We ran DFT-r2SCAN on N on O's site near the interface of amorphous Al2O3 on amorphous InGa3Zn2O8 (2.5 Å into the amorphous InGa3Zn2O8 from interface 1) (remark: one site in one model; shallow levels aren't counted; includes a wider rearrangement of the stack; a more oxidized form may be more stable) and found that its equilibrium trap charge state with EF at Ev of a-InGa3Zn2O8 is 5 e and its q(EF = E_CBM), a-InGa3Zn2O8 is -1 e.